formula, space group, theory, "near-Fermi-level density of states (DOS, window half-width ≈ 0.2 eV) [states/eV per atom]"
trigonal Pd2AgGa2, "P-3m1, #164", HSE, 0.275